Simulation summary

r2SCAN+rVV10 predicts that HgCd3Te4 (space group P-43m) (temperature: 300) has a lattice thermal conductivity κL in the c direction at 300 K from the phonon BTE with the r2SCAN functional of 1.24 W/(m K).

DFT-r2SCAN gives SrCaGe (space group Pnma) (temperature: 300) a lattice thermal conductivity κL in the c direction at 300 K from the phonon BTE with the r2SCAN functional of 1.85 W/(m K).